Simulation summary

MACE-MPA-0 (machine-learned potential) run on Au2InSnSb2 in R3m (remark: doubtful: it relaxed to a cell whose proportions differ from the given one's by over 8%) finished: energy of formation = -0.08 eV per atom
DFT (LDA) run on BiSbSe3 in R3m finished: energy of formation = -0.31 eV per atom
DFT (LDA) run on NbWS2Se2 in Cm (remark: doubtful: it includes the strain energy of another functional's geometry) finished: energy of formation = -0.97 eV per atom
PET-OMat-S (machine-learned potential) run on ordered Hf0.5Ti0.5Te5 in Amm2 (remark: doubtful: it includes the strain energy of another functional's geometry) finished: energy of formation = -0.39 eV per atom
PET-OMat-S (machine-learned potential) run on TiReFeCo in P4mm finished: energy of formation = -0.06 eV per atom
DFT-PBEsol run on platinum palladium silicide PtPdSi2 in Pmc21 (remark: doubtful: it includes the strain energy of another functional's geometry) finished: energy of formation = -0.68 eV per atom
DFT (LDA) run on MnFe2Pd2Ni7 intermetallic in Pm (remark: doubtful: it includes the strain energy of another functional's geometry) finished: energy of formation = 0.03 eV per atom
DFT-PBEsol run on molybdenum chromium carbide MoCrC2 in P-3m1 finished: energy of formation = -0.02 eV per atom
DFT (LDA) run on Mg4AsBrCl4 in Amm2 finished: energy of formation = -1.55 eV per atom
DFT-PBE run on Ge7C in P-43m finished: energy of formation = 0.30 eV per atom
DFT-PBE run on yttrium scandium aluminum nitride YSc4AlN6 in C2/m finished: energy of formation = -1.65 eV per atom
DFT (LDA) run on Ni2GaAs in Pmn21 (remark: doubtful: it includes the strain energy of another functional's geometry) finished: energy of formation = -0.37 eV per atom
SCAN run on Sb2S3 in C2/m (remark: doubtful: it includes the strain energy of another functional's geometry) finished: energy of formation = -0.23 eV per atom [experiment: Sb2S3 (orange): formation enthalpy -147.3 kJ/mol]
DFT-r2SCAN run on magnesium cadmium zinc oxide MgCdZn6O8 in Cm finished: energy of formation = -1.74 eV per atom
DFT-PBE run on ZnIn2TeSe3 in Cm (remark: doubtful: it includes the strain energy of another functional's geometry) finished: energy of formation = -0.54 eV per atom
DFT-r2SCAN run on sodium tin oxide Na4SnO3 in Cc (remark: doubtful: it includes the strain energy of another functional's geometry) finished: energy of formation = -1.58 eV per atom
PET-OMat-S (machine-learned potential) run on CoPd3Ni2 intermetallic in C2/m finished: energy of formation = 0.07 eV per atom
PET-MAD-S 1.6+D3(BJ) (machine-learned potential) run on In5GaSe6 in Cm finished: energy of formation = -0.66 eV per atom
DFT-PBEsol run on CsKAgInCl6 in F-43m finished: energy of formation = -1.40 eV per atom
WC run on Mg8SiGe3 in Pm-3m finished: energy of formation = -0.27 eV per atom
DFT-PBE run on lanthanum bismuth selenide LaBi3Se4 in Pm-3m finished: energy of formation = -0.60 eV per atom
DFT-PBEsol run on hafnium tantalum carbide HfTa2C3 in P2/m finished: energy of formation = -0.82 eV per atom
DFT (LDA) run on W3Ge2Si4 in C2/m finished: energy of formation = -0.28 eV per atom
PET-OMAD-S (machine-learned potential) run on Hf2ZrTiNb2N6 in C2 finished: energy of formation = -1.70 eV per atom